Y3C2, (11-20) film, about 7 Å thick, with Lu for the outermost Y
functional: GGA-PBEsol
E_vac − EF: 2.78 eV

PdCuAl2 (Fm-3m, cubic), (1 1 0) surface plane, 12.7-Å-thick slab
functional: HSE
mean density of states in a window of roughly ±0.2 eV centred on EF: 0.249 states/eV per atom

La8Zn (I4/mmm, tetragonal), (1 1 0) surface plane, 7.5-Å-thick slab
functional: r2SCAN+SOC
remark: doubtful: it includes the strain energy of another functional's geometry
E_surf: 0.73 J m⁻²

Ba2Ta2O7 (Cmcm, orthorhombic), Cs_Ba (12-fold site), 1 out of 8
functional: r²SCAN
a-axis length: 4.050 Å
unit cell dimension b: 27.22 Å
c: 5.903 Å
average distance from the dopant site to its 12 nearest neighbors: 2.935 Å
change in average atomic volume: 0.027 %

PdAu3Sn6 (P3m1, trigonal)
functional: r²SCAN
calculated energy band gap: 0.00 eV

Au3Al2 (R-3m), (0001) surface, 10.3 Å film
functional: r²SCAN
E_surf: 0.91 J m⁻²

Pd6CoAl2 (Fmmm)
functional: r²SCAN
remark: doubtful: the run may have ended in a false, metastable or unconverged electronic or spin state
mean density of states in a window of roughly ±0.4 eV centred on EF: 0.607 states/eV per atom
spin polarization P close to the Fermi level: -51.81 %

Heusler Co2MnGa (Fm-3m), neutral Mn vacancy, 32-atom cell
functional: GGA-PBEsol
mean density of states in a window of roughly ±0.4 eV centred on EF: 0.920 states/eV per atom
spin polarization P close to the Fermi level: 36.73 %
total spin magnetic moment of the cell: 27.66 μB
highest spin magnetic moment among all atomic sites: 2.579 μB